DFT results

- Sc2InGa2N5 (scandium indium gallium nitride) (space group I4mm): SOGGA11 hole mass (harmonic mean over directions) 0.681 m_e, median energy of the optical transitions 5.668 eV
- intermetallic CaNb2In4 (space group I4/mmm): r2SCAN+rVV10 formation energy -0.24 eV per atom
- W3CrO12 (space group Cm), at 20 GPa: HSE06 theoretical smallest direct gap 2.174 eV
- SnBr2I2 (space group C2/c): r2SCAN hole mass (harmonic mean over directions) 2.054 m_e
- ZrPd2NiSi4 (zirconium palladium nickel silicide) (space group Pm), +0.75% (100) biaxial strain: r2SCAN longest distance from Zr to its first shell of neighbours 3.259 Å, strain normal to the (100) plane -0.939 %
- LaMgGa4 (space group P6/mmm): PET-OMAD-S (machine-learned potential) volume 19.8 Å³ per atom
- LaFeSi3 (lanthanum iron silicide) (space group I4mm), under uniaxial strain of -1.5% in the [110] direction: MS-PBEl density of states within about 0.2 eV of the Fermi level 0.438 states/eV per atom, energy relative to the unstrained cell 2.228 meV/atom, uniaxial stress, positive in tension -2.874 GPa
- Ga2ScAl3N4P2 (space group Cm), +1% biaxial strain in the (001) plane: HSE06 theoretical band gap 0.81 eV
- Ti2Fe2Ir4CoNi3Ga4 (space group Fmm2): mBEEF magnetic moment 0.44 μB per atom
- Fr3HF2 (space group P-3m1): HSEsol (remark: doubtful) hole mass (harmonic mean over directions) 6.774 m_e
- intermetallic AgCu (space group P4/mmm), under uniaxial strain of -2% in the [100] direction: EAM (force field) energy relative to the unstrained cell 4.020 meV/atom, uniaxial stress, positive in tension -4.574 GPa
- intermetallic HfV8Mo2W (space group P3m1), under 10 GPa pressure: WC density of states within about 0.4 eV of the Fermi level 0.772 states/eV per atom